Relaxed structures from a DFT study of an ordered monolayer of the amine C12H27N (R-NH2 → RNH2*, R = dodecyl) on bare wurtzite ZnO(10-10)

They can include metastable forms, forms that only their symmetry keeps from distorting, and reference structures, such as a clean host or a free molecule. Many lattices were held, and may come from another functional. Learned potentials proposed many of the starting structures, and made any amorphous part.

A slab (12 C, 27 H, 1 N, 16 O and 16 Zn atoms), relaxed in rev-vdW-DF2 with the first 16 atoms held:
72
Lattice="6.4513 0 0 0 5.1962 0 0 0 48" pbc="T T F"
O 1.611 1.972 1
O 4.837 1.972 1
Zn 1.607 0.163 1.344
Zn 4.833 0.163 1.344
Zn 3.224 2.578 1.815
Zn 6.45 2.578 1.815
O 3.22 4.541 1.964
O 6.446 4.541 1.964
O 0.003 1.941 3.765
O 3.228 1.941 3.765
Zn 3.225 5.179 3.878
Zn 6.45 5.179 3.878
Zn 1.616 2.556 4.675
Zn 4.841 2.556 4.675
O 1.612 4.53 4.758
O 4.838 4.53 4.758
O 1.611 1.94 6.596
O 4.84 1.925 6.576
Zn 1.614 5.148 6.667
Zn 4.843 5.136 6.668
Zn 3.246 2.541 7.543
Zn 6.431 2.542 7.548
O 0.005 4.528 7.625
O 3.227 4.526 7.619
O 3.248 1.919 9.453
O 6.416 1.919 9.464
Zn 0.004 5.123 9.562
Zn 3.243 5.122 9.551
Zn 1.606 2.722 10.042
Zn 4.83 2.605 10.491
O 1.624 4.547 10.497
O 4.848 4.516 10.486
H 4.913 0.481 11.733
H 2.725 0.916 12.243
N 4.752 1.43 12.181
H 2.854 3.43 12.42
H 5.523 1.635 12.827
C 3.462 1.404 12.909
C 2.984 2.791 13.316
H 0.92 2.193 13.483
H 0.878 4.666 13.581
H 3.543 0.757 13.804
H 3.757 3.285 13.936
C 1.674 2.727 14.097
C 1.126 4.095 14.497
H 5.523 0.742 14.943
H 5.565 3.416 14.901
H 1.811 2.106 15.004
H 1.919 4.669 15.015
C 6.358 3.997 15.41
C 5.794 0.152 15.84
H 3.789 4.645 16.243
H 3.718 1.967 16.309
H 0.171 3.41 16.312
H 0.133 0.736 16.352
C 4.578 0.032 16.757
C 4.009 1.377 17.2
H 2.019 0.652 17.63
H 4.851 4.634 17.65
H 4.802 1.965 17.701
H 1.979 3.188 17.703
C 2.81 1.239 18.136
C 2.233 2.577 18.592
H 0.226 1.857 18.926
H 3.103 0.643 19.023
H 0.171 4.405 19.041
H 3.011 3.149 19.136
C 0.994 2.434 19.476
C 0.414 3.777 19.914
H 1.247 1.828 20.365
H 5.945 3.652 20.506
H 1.135 4.339 20.529

A slab (12 C, 27 H, 1 N, 16 O and 16 Zn atoms), relaxed in rev-vdW-DF2 with the first 16 atoms held:
72
Lattice="-3.2257 5.1962 0 -3.2257 -5.1962 0 0 0 48" pbc="T T F"
O -4.84 1.972 1
O -1.615 1.972 1
Zn -4.844 0.163 1.344
Zn -1.618 0.163 1.344
Zn -3.227 -2.618 1.815
Zn -3.227 2.578 1.815
O -3.231 -0.655 1.964
O -3.231 4.541 1.964
O -3.223 -3.255 3.765
O -3.223 1.941 3.765
Zn -3.227 -0.017 3.878
Zn -3.227 5.179 3.878
Zn -4.836 2.556 4.675
Zn -1.61 2.556 4.675
O -4.839 -0.666 4.758
O -1.613 -0.666 4.758
O -1.613 1.921 6.571
O -4.84 1.95 6.6
Zn -1.612 -0.064 6.667
Zn -4.838 -0.036 6.665
Zn -3.254 -2.652 7.546
Zn -3.199 2.555 7.536
O -3.228 -0.668 7.619
O -3.223 4.54 7.625
O -3.187 1.935 9.443
O -3.272 -3.261 9.467
Zn -3.245 -0.06 9.546
Zn -3.193 5.139 9.564
Zn -1.614 -2.493 10.032
Zn -4.843 -2.528 10.489
O -1.608 -0.666 10.483
O -4.829 -0.621 10.505
H -1.613 0.527 11.733
H -3.867 1.269 11.98
N -1.79 1.473 12.172
C -3.138 1.474 12.786
H -1.071 1.648 12.884
H -3.217 3.637 12.852
H -2.323 -2.153 13.043
H -3.244 0.629 13.488
C -3.457 2.776 13.506
C -1.699 -2.36 13.936
H -5.239 1.845 14.323
H -2.808 2.862 14.4
H -4.06 -1.042 14.493
H -1.63 -0.315 14.637
C -1.975 -1.303 15.003
C -3.448 -1.218 15.399
H -3.775 -2.198 15.799
H -1.364 -1.52 15.9
H -5.811 0.186 15.872
H -3.392 0.849 16.041
C -3.744 -0.129 16.429
C -5.225 -0.026 16.787
H -5.581 -1.011 17.15
H -3.154 -0.319 17.345
H -1.143 1.341 17.283
H -5.177 2.024 17.482
C -5.528 1.037 17.843
C -3.784 -4.069 18.199
H -0.909 0.138 18.555
H -2.919 2.493 18.635
H -4.942 0.824 18.756
H -3.736 -2.024 18.912
C -4.102 -3.012 19.257
C -2.37 2.28 19.571
H -2.73 1.292 19.914
H -3.542 -3.237 20.185
H -5.595 -0.857 20.294
C -2.71 3.341 20.617
H -3.795 3.399 20.797
H -2.222 3.119 21.58

A slab (12 C, 27 H, 1 N, 16 O and 16 Zn atoms), relaxed in rev-vdW-DF2 with the first 16 atoms held:
72
Lattice="6.4513 0 0 0 5.1962 0 0 0 48" pbc="T T F"
O 1.611 1.972 1
O 4.837 1.972 1
Zn 1.607 0.163 1.344
Zn 4.833 0.163 1.344
Zn 3.224 2.578 1.815
Zn 6.45 2.578 1.815
O 3.22 4.541 1.964
O 6.446 4.541 1.964
O 0.003 1.941 3.765
O 3.228 1.941 3.765
Zn 3.225 5.179 3.878
Zn 6.45 5.179 3.878
Zn 1.616 2.556 4.675
Zn 4.841 2.556 4.675
O 1.612 4.53 4.758
O 4.838 4.53 4.758
O 1.608 1.94 6.597
O 4.844 1.925 6.575
Zn 1.612 5.148 6.667
Zn 4.848 5.136 6.666
Zn 3.246 2.541 7.536
Zn 6.43 2.545 7.554
O 0.006 4.53 7.632
O 3.23 4.527 7.612
O 3.254 1.922 9.443
O 6.412 1.924 9.474
Zn 3.251 5.123 9.54
Zn 0.007 5.128 9.574
Zn 1.611 2.726 10.035
Zn 4.827 2.613 10.496
O 1.634 4.549 10.489
O 4.849 4.526 10.499
H 4.845 0.5 11.749
H 2.582 1.12 11.976
N 4.643 1.444 12.19
H 3.131 3.563 12.728
C 3.284 1.41 12.78
H 0.818 2.958 12.825
H 5.345 1.64 12.912
C 2.884 2.734 13.417
H 3.217 0.6 13.53
C 1.391 2.795 13.76
H 5.491 4.343 14.121
H 1.062 1.823 14.178
H 3.479 2.889 14.337
H 1.452 4.863 14.373
C 1.06 3.904 14.757
C 6.022 4.057 15.051
H 5.602 3.076 15.354
H 3.738 0.442 15.541
H 1.602 3.711 15.704
H 6.181 0.859 15.87
C 5.736 5.08 16.15
C 4.252 0.076 16.45
H 3.791 4.291 16.68
H 2.071 1.73 16.87
H 6.26 4.774 17.076
H 4.514 1.997 17.41
C 3.983 1.044 17.601
C 2.499 1.33 17.811
H 1.963 0.38 18.001
H 0.327 2.98 18.154
H 4.42 0.638 18.535
H 2.766 3.254 18.763
C 2.216 2.31 18.949
C 0.727 2.615 19.118
H 0.186 1.675 19.329
H 2.62 1.905 19.897
H 0.955 4.588 20.024
C 0.435 3.635 20.217
H 5.809 3.85 20.296
H 0.775 3.267 21.199
